First-principles data

| crystal | system | functional | remark | result |
|---|---|---|---|---|
| bare (100)-oriented silicon surface with asymmetric dimers in a primitive (2×2) pattern | surface Si atom (bonded to 3 Si, and to C of the adsorbate; 0.5 Å below the adsorbate-free surface's top heavy atom) beside intact adsorbed Cr(CO)6, surface coverage 0.85 nm⁻² | r²SCAN+rVV10 | - | minimum Si–Si bond length 2.33 angstrom; Si-Si bond length (max) 2.34 angstrom; Si–C bond length to the adsorbate 1.96 angstrom |
| Mn + Mn system (two neutral atoms in free space) | lowest-energy electronic solution found | scalar-relativistic r²SCAN | - | HOMO energy at 0.2 Å -4.79 eV; HOMO energy at 0.25 Å -5.48 eV; HOMO energy at 0.3 Å -5.96 eV; HOMO energy at 0.35 Å -6.58 eV; HOMO energy at 0.4 Å -5.97 eV; HOMO energy at 0.45 Å -4.71 eV |
| amorphous TiO<sub>2</sub> surface with an OH density of 4.1 nm⁻² | tetrakis(dimethylamido)hafnium adsorbed, 1.46 nm² slab cell, gas phase at 10 Pa | transition-state theory on optB88-vdW//r²SCAN+rVV10 | not checked against measurements; one patch of a glass that a learned potential made | log10 θ<sub>eq</sub> of the intact molecule at 250 °C, neglecting reactions -0.1 |
| gaseous CaMe | name: methylcalcium | ωB97X-D3(BJ) | - | Ca–C separation 2.355 angstrom |